Simulation summary

We ran optB88-vdW on the (100) facet of Cu5Au2Pd4 (C2/m, no. 12) (19.2 Å thick film) (remark: doubtful: it includes the strain energy of another functional's geometry) and found that its surface energy σ is 1.81 J/m².

We ran r²SCAN on the (10-10) surface of KBiS2 (P-3m1) (10.5 Å film) and found that its surface energy σ is 0.34 J/m².

We ran HSE on the (10-10) surface of MgSc2Hf (R-3m) (9.2 Å film) (remark: doubtful: it includes the strain energy of another functional's geometry) and found that its surface energy σ is 1.36 J/m².

When the (111) facet of MoV (Fd-3m, no. 227) (10.5 Å thick film) is calculated with GGA-PBEsol, the surface energy σ is 3.44 J/m².

We ran vdW-DF-C09 on the (010) facet of CoHfSi (Pnma, no. 62) (5.7 Å thick film) (remark: doubtful: it includes the strain energy of another functional's geometry) and found that its surface energy σ is 2.94 J/m².

When the (100) facet of InSb (P42/mnm, no. 136) (11.9 Å thick film) is calculated with PET-OMAD-S (machine-learned potential), the surface energy σ is 0.26 J/m².

When the (111) facet of Ni2As (Fm-3m, no. 225) (6.2 Å thick film) is calculated with r²SCAN+rVV10, the surface energy σ is 0.80 J/m².

We ran GGA-PBEsol on the (001) facet of CrLaF6 (Fm-3m, no. 225) (8.4 Å thick film) and found that its surface energy σ is 0.50 J/m².